Calculations on a Zn atom (with a share of the trapped electrons; neighbours O at 1.90, 1.93, 1.97 and 2.24 Å; nearest metal Ga at 3.19 Å; 2.46 Å from the defect) at an O vacancy (charge 0; the missing O was bonded to 2 In and 2 Zn; nearest metals In at 1.8 Å, In at 2.2 Å, Zn at 2.5 Å and Zn at 2.6 Å) in reduced-density amorphous InGaZnO4 (ρ = 5.24 g cm⁻³) with r2SCAN (remark: such values missed their lab check; a learned potential made the glass) yield a ⁶⁷Zn quadrupolar coupling constant C_Q of 31.3 MHz and a η (EFG) of 0.39.